First-principles data

crystal; space group; case; method; remark; result
MgZn₅Se₂Te₄; P3m1; -; GGA-PBEsol; -; reciprocal of the direction-averaged inverse hole effective mass 0.285 m0
InAl₅Sb₆; Pm; +0.5% biaxial strain in the (001) plane; GGA-PBEsol; -; "reciprocal of the direction-averaged inverse hole effective mass 0.159 m0; energy relative to the unstrained structure 0.551 meV atom⁻¹; mean in-plane normal stress in the tension-positive convention 0.566 GPa"
K2Zn2STeSe; Cm; -; GGA-PBEsol; doubtful; reciprocal of the direction-averaged inverse hole effective mass 0.468 m0
Sr₂CoZnO₂S₂; P3m1; -; r²SCAN; doubtful; reciprocal of the direction-averaged inverse hole effective mass 0.667 m0
MgAl₂Se₂S₂; C2; -; DFT-LDA; -; reciprocal of the direction-averaged inverse hole effective mass 1.034 m0
PbHg₄Te₅; I-4m2; -; AM05; -; reciprocal of the direction-averaged inverse hole effective mass 0.153 m0
Cs₂NiBrCl₅; I4mm; -; GGA-PBEsol; doubtful; reciprocal of the direction-averaged inverse hole effective mass 1.486 m0
MnNiCl₆; P-31m; -; vdW-DF-cx; -; "reciprocal of the direction-averaged inverse hole effective mass 1.484 m0; maximum local spin moment 2.764 μ_B"